Simulation summary

Within HSE06 hybrid DFT, KCa$_7$GaSn$_6$Te$_7$O$_{42}$ in P3 is found to have a computed band gap of 4.63 eV.
NaLaTi$_2$O$_6$ in Pmc2$_1$ was studied in r2SCAN meta-GGA, where its density equals 5.06 g/cm³, its energy above competing phases equals -23 meV/atom and its cohesive energy equals 6.48 eV/atom.
Ti6CCl14 in Cmce was studied in r2SCAN+U, where its shear modulus equals 14 GPa and its Young's modulus equals 33 GPa.
langasite-type Ca$_3$Al$_3$NbSi$_2$O$_{14}$ was studied in an estimate of Ce³⁺'s light (r2SCAN+U ΔSCF and a learned potential's force constants), where its estimated Stokes shift of Ce³⁺ equals 0.39 eV and its estimated width of each of Ce³⁺'s two emission bands at 300 K equals 257 meV.
Within r2SCAN meta-GGA, the (01-15) face of SrLaHf$_2$N$_4$ in R-3m is found to have a surface energy of 1.16 J/m².
Within r2SCAN meta-GGA, TaMo$_{13}$As in P4/nmm is found to have a magnetic moment of 0.00 μB per atom.
Within r2SCAN meta-GGA, the (021) face of La$_5$Ge$_3$ in C2/m is found to have a work function of 2.52 eV.
Within r2SCAN+rVV10, ThOs$_2$P$_2$ in P4/nmm is found to have a formation energy of -0.89 eV per atom.
Within r2SCAN meta-GGA, SrLaAl$_2$O$_5$F in Cmcm is found to have a bulk modulus of 178 GPa.
Within r2SCAN meta-GGA, Ti4Fe6CoAl in P-3m1 is found to have a density of 6.36 g/cm³, an energy above competing phases of 44 meV/atom, a cohesive energy of 4.85 eV/atom and a states at Fermi level of 0.67 per eV per atom.
Within r2SCAN meta-GGA, NbMn6RuAs2 in P4mm is found to have a volume of 14.8 Å³ per atom.
Within r2SCAN meta-GGA, the (001) surface of Ba4Ti2Nb10O17F2 in I4/mmm is found to have a work function of 2.06 eV.
Cs$_2$Ba$_2$SrO$_4$ in P-3m1 was studied in G0W0 from r2SCAN, where its computed band gap by G0W0 equals 3.06 eV.
Within r2SCAN+D4, As$_2$Se$_3$ in Cc is found to have a density of 4.43 g/cm³ and an energy above competing phases of 29 meV/atom. Experiment gives As2Se3 (amorphous) a density of 4.6 g/cm³.
The (10-10) face of NdNiAl in P-62m (spin polarization neglected) was studied in r2SCAN meta-GGA, where its surface energy equals 1.36 J/m².
Within r2SCAN+rVV10, Ti3Hg2B4 in P-3m1 is found to have a shear modulus of 84 GPa and a Young's modulus of 215 GPa.
The (001) surface of AuSbP2 in I-42d (slab: large) was studied in RPBE, where its adsorption energy of COOH by RPBE equals -0.53 eV, its adsorption energy of HCOO by RPBE equals -0.51 eV and its adsorption energy of COOH less that of HCOO by RPBE equals -0.03 eV.
K$_2$NaCuGeSi$_3$ in Pmn2$_1$ was studied in r2SCAN meta-GGA, where its volume equals 26.8 Å³ per atom.
La$_3$Bi$_5$O$_{12}$ in I-43m was studied in r2SCAN meta-GGA, where its shear modulus equals 35 GPa and its Young's modulus equals 87 GPa.
Within r2SCAN meta-GGA, KVN$_2$ in C2/c is found to have a bulk modulus of 41 GPa.
Within GGA-PBEsol, KHf$_2$Zr$_2$N$_5$ in R-3m is found to have a computed band gap of 0.00 eV.
The (001) face of Hf$_3$TiGe$_7$TcF$_{32}$ in Cm was studied in r2SCAN+rVV10, where its surface energy equals 0.16 J/m².
Within r2SCAN+rVV10, VW$_6$MnZn$_8$Al$_{16}$ in Pm (remark: the magnetic order is undecided) is found to have a magnetic moment of 0.08 μB per atom.
Ta5CN4 in Amm2 was studied in r2SCAN meta-GGA, where its formation energy equals -1.14 eV per atom.
The (100) face of OsGe in P2$_1$3 was studied in r2SCAN meta-GGA, where its surface energy equals 1.84 J/m².
Within DFT-LDA, TiNb4S9 in P63/mmc is found to have a volume of 17.9 Å³ per atom.
Within r2SCAN+rVV10, CsSe$_3$S$_3$ in P-1 is found to have a mean surface energy of the equilibrium shape of 0.19 J/m², a flatness of the equilibrium shape of 1.18, an elongation of the equilibrium shape of 1.11 and a formation energy of a 5 nm particle of -0.280 eV per atom.
Within r2SCAN+rVV10, BaCu$_2$O$_4$ in C2/m is found to have a magnetic moment of 0.00 μB per atom.
Within r2SCAN+rVV10, PdGeTe$_3$ in R-3m (spin polarization neglected) is found to have a density of 7.21 g/cm³, a cohesive energy of 3.43 eV/atom and a states at Fermi level of 0.595 per eV per atom.
Within r2SCAN meta-GGA, SrNiO$_2$ in Cmcm (spin polarization neglected) is found to have a formation energy of -2.08 eV per atom.
Hf$_3$Nb$_4$N$_8$ in P6$_3$/mmc was studied in r2SCAN meta-GGA, where its density equals 9.86 g/cm³, its energy above competing phases equals -36 meV/atom and its cohesive energy equals 7.17 eV/atom.
K3BiO in P1 was studied in r2SCAN meta-GGA, where its density equals 3.39 g/cm³, its energy above competing phases equals 33 meV/atom and its cohesive energy equals 2.49 eV/atom.